First-principles data

Within PBE, CeYCu2Zn2P4 (Pc) (2 + 2 superlattice) is found to have an E_f of -0.77 eV atom⁻¹.

MoWRe6 (P-6m2) (1 + 1 superlattice) was studied in PET-OMAD-S (machine-learned potential), where its E_f equals 0.11 eV atom⁻¹.

Within PBE, tetragonal CeCu2GeSi (I4mm, tetragonal) is found to have an E_f of -0.53 eV atom⁻¹.

trigonal ordered PtS0.5Se0.5Te (P3m1, trigonal) was studied in PBE+D3(BJ), where its E_f equals -0.35 eV atom⁻¹.

A two-dimensional crystal of Se2W was studied in MACE-MPA-0 (machine-learned potential) (remark: doubtful: it includes the strain energy of another functional's geometry), where its E_f equals -0.58 eV atom⁻¹.

Within PW91, a two-dimensional crystal of CoTe2 (remark: doubtful: it includes the strain energy of another functional's geometry) is found to have an E_f of -0.14 eV atom⁻¹.

A two-dimensional crystal of GaSSbSe2 was studied in PET-MAD-S 1.6+D3(BJ) (machine-learned potential), where its E_f equals -0.36 eV atom⁻¹.

trigonal CTiW (P3m1, trigonal) was studied in LDA, where its E_f equals -0.52 eV atom⁻¹.

Within rVV10, orthorhombic CNbTaTe (Imm2, orthorhombic) (remark: doubtful: it includes the strain energy of another functional's geometry) is found to have an E_f of 0.09 eV atom⁻¹.

rhombohedral Au4Pt (R-3m, rhombohedral) was studied in PBEsol, where its E_f equals 0.01 eV atom⁻¹.

Within MACE-MPA-0+D3(BJ) (machine-learned potential), monoclinic ordered Mg0.5Cd0.25Zn0.25Se0.5S0.5 (Cm, monoclinic) (periodic 4/4 multilayer) is found to have an E_f of -0.97 eV atom⁻¹.

Within LDA, orthorhombic GeNa2O3 (Cmc21, orthorhombic) is found to have an E_f of -2.07 eV atom⁻¹.

Within PBE, Zr2GeSiO8 (I-4) is found to have an E_f of -2.80 eV atom⁻¹.

Within PBEsol, monoclinic AsGa3In3P5 (Cm, monoclinic) (periodic 1/1 multilayer) is found to have an E_f of -0.27 eV atom⁻¹.

cubic CdCl6Cs2Pb (Fm-3m, cubic) was studied in PBE (remark: doubtful: it includes the strain energy of another functional's geometry), where its E_f equals -1.66 eV atom⁻¹.

Within r2SCAN, trigonal In3NPSb (P3m1, trigonal) (remark: doubtful: it includes the strain energy of another functional's geometry) is found to have an E_f of 0.03 eV atom⁻¹.

orthorhombic GeNbSiTi (Pmm2, orthorhombic) was studied in r2SCAN (remark: doubtful: it includes the strain energy of another functional's geometry), where its E_f equals -0.38 eV atom⁻¹.

Within LDA, orthorhombic GeMoSi (Cmcm, orthorhombic) is found to have an E_f of -0.39 eV atom⁻¹.

Within PBE, tetragonal Fe2NiPt (P4/mmm, tetragonal) (periodic 3/3 multilayer) (remark: doubtful) is found to have an E_f of -0.12 eV atom⁻¹.

tetragonal ordered SnPbSeTe0.5S0.5 (P4/mmm, tetragonal) (periodic 3/3 multilayer) was studied in PBE, where its E_f equals -0.42 eV atom⁻¹.

Within PBEsol, tetragonal ordered Si0.5Ge0.5C3 (P-4m2, tetragonal) (periodic 1/1 multilayer) is found to have an E_f of 0.62 eV atom⁻¹.

Within PET-OMAD-S (machine-learned potential), tetragonal AuPtY2Zn2 (P4mm, tetragonal) (periodic 2/2 multilayer) is found to have an E_f of -0.66 eV atom⁻¹.

tetragonal ordered Mo0.5W0.5GeSi (P4mm, tetragonal) (periodic 1/1 multilayer) was studied in TPSS (remark: doubtful: it includes the strain energy of another functional's geometry), where its E_f equals -0.28 eV atom⁻¹.

trigonal AgCu2Sn (P3m1, trigonal) was studied in PBEsol, where its E_f equals 0.21 eV atom⁻¹.